wurtzite GaN with Er on 16.7% of the cation sites, stress-free, one quasi-random Ga40Er8N48 cell, uniform polarization reversal through the layered hexagonal structure / HSE06 on r²SCAN+rVV10 geometries (remark: not checked against measurements) / ferroelectric switching barrier: 363.4 meV per formula unit
Pca21-phase ZrO2 containing Ge on 12.5% of the cation sites, the dopants grouped on adjacent sites, stress-free, Zr28Ge4O64 cell, uniform polarization reversal with oxygen crossing the cation planes, through Pbcm / DFT-PBEsol (remark: not checked against measurements) / ferroelectric switching barrier: 166.4 meV per formula unit / energy of the switched state relative to the initial state, with the dopant sites unchanged: -0.1 meV per formula unit / P_s along c (ΔP/2): 82.8 μC/cm²
Gd-doped polar orthorhombic Hf0.5Zr0.5O2 (Pca2₁) with Gd on 6.25% of cation sites and charge-compensating vacancies on 1.56% of O sites, (001) film at -3% biaxial strain, one quasi-random Hf15Zr15Gd2O63 cell, uniform polarization reversal with oxygen crossing the cation planes, through Pbcm / DFT-PBEsol (remark: not checked against measurements) / ferroelectric switching barrier: 109.6 meV per formula unit / energy of the switched state relative to the initial state, with the dopant sites unchanged: 2.2 meV per formula unit / P_s along c (ΔP/2): 65.3 μC/cm²
wurtzite Ga0.75Sc0.25N with Lu on 2.08% of the cation sites, stress-free, one quasi-random Ga35Sc12LuN48 cell, uniform polarization reversal through the layered hexagonal structure / DFT-PBEsol (remark: not checked against measurements) / ferroelectric switching barrier: 236.3 meV per formula unit / energy of the switched state relative to the initial state, with the dopant sites unchanged: 3.4 meV per formula unit / P_s along c (ΔP/2): 120.3 μC/cm²
wurtzite-phase ZnO with an uncompensated oxygen vacancy concentration of 2.08% of O sites, stress-free, Zn48O47 cell, lowest unconstrained path found for polarization reversal in 48 formula units / DFT (LDA) (remark: not checked against measurements) / ferroelectric switching barrier: 64.1 meV per formula unit
Pca2₁ Hf0.5Zr0.5O2 with Ga on 3.12% and Ta on 3.12% of the cation sites, stress-free, one quasi-random Hf15Zr15GaTaO64 cell, lowest unconstrained path found for polarization reversal in 32 formula units / r²SCAN+rVV10 (remark: not checked against measurements) / ferroelectric switching barrier: 40.4 meV per formula unit
wz-AlN with Ge and compensating vacancies on 12.5% and 4.17% of the cation lattice sites, respectively, stress-free, one quasi-random Al40Ge6N48 cell, uniform polarization reversal through the layered hexagonal structure / HSE06 on r²SCAN+rVV10 geometries (remark: not checked against measurements) / ferroelectric switching barrier: 225.2 meV per formula unit
polar orthorhombic HfO2 with Ti substituting for 6.25% of the cations, (111) film at -1% biaxial strain, one quasi-random Hf30Ti2O64 cell, lowest unconstrained path found for polarization reversal in 32 formula units / HSE06 on r²SCAN+rVV10 geometries (remark: not checked against measurements) / ferroelectric switching barrier: 36.7 meV per formula unit
In-doped polar orthorhombic ZrO2 (Pca2₁) with In on 12.5% of cation sites and charge-compensating vacancies on 3.12% of O sites, stress-free, one quasi-random Zr28In4O62 cell, lowest unconstrained path found for polarization reversal in 32 formula units / DFT (r2SCAN) (remark: not checked against measurements) / ferroelectric switching barrier: 26.5 meV per formula unit
Ca/Ge co-substituted wurtzite AlN with cation-site fractions of 8.33% Ca and 8.33% Ge, stress-free, one quasi-random Al40Ca4Ge4N48 cell, uniform polarization reversal through the layered hexagonal structure / DFT (LDA) (remark: not checked against measurements) / ferroelectric switching barrier: 210.4 meV per formula unit / energy of the switched state relative to the initial state, with the dopant sites unchanged: 3.7 meV per formula unit / P_s along c (ΔP/2): 132.8 μC/cm²
Pca2₁ ZrO2 with Y on 12.5% and Mo on 6.25% of the cation sites, stress-free, one quasi-random Zr26Y4Mo2O64 cell, lowest unconstrained path found for polarization reversal in 32 formula units / DFT-PBEsol (remark: not checked against measurements; the path passes a structure below both polar states; its saddle is one of uniform reversal) / ferroelectric switching barrier: 12.9 meV per formula unit
wurtzite AlN with Sc on 33.3% of the cation sites, (0001) film at -2% biaxial strain, one quasi-random Al32Sc16N48 cell, uniform polarization reversal through the layered hexagonal structure / DFT-PBEsol (remark: not checked against measurements) / ferroelectric switching barrier: 330.1 meV per formula unit / energy of the switched state relative to the initial state, with the dopant sites unchanged: 1.2 meV per formula unit
wurtzite Al0.75Sc0.25N with Hf on 12.5% of the cation sites and compensating vacancies on 4.17% of the cation sites, stress-free, one quasi-random Al28Sc12Hf6N48 cell, uniform polarization reversal through the layered hexagonal structure / HSE06 on r²SCAN+rVV10 geometries (remark: not checked against measurements) / ferroelectric switching barrier: 68.6 meV per formula unit
Zn/Ta co-substituted wurtzite AlN with cation-site fractions of 33.3% Zn and 16.7% Ta, stress-free, one quasi-random Al24Zn16Ta8N48 cell, uniform polarization reversal through the layered hexagonal structure / DFT (r2SCAN) (remark: not checked against measurements) / ferroelectric switching barrier: 137.0 meV per formula unit / energy of the switched state relative to the initial state, with the dopant sites unchanged: -15.0 meV per formula unit / P_s along c (ΔP/2): 119.7 μC/cm²
wurtzite GaN with Sc on 16.7% of the cation sites, (0001) film at -2% biaxial strain, one quasi-random Ga40Sc8N48 cell, uniform polarization reversal through the layered hexagonal structure / r²SCAN+rVV10 (remark: not checked against measurements) / ferroelectric switching barrier: 567.0 meV per formula unit / energy of the switched state relative to the initial state, with the dopant sites unchanged: 0.6 meV per formula unit
Pca2₁ HfO2 with Lu on 3.12% and Nb on 3.12% of the cation sites, stress-free, one quasi-random Hf30LuNbO64 cell, lowest unconstrained path found for polarization reversal in 32 formula units / DFT-PBEsol (remark: not checked against measurements) / ferroelectric switching barrier: 58.0 meV per formula unit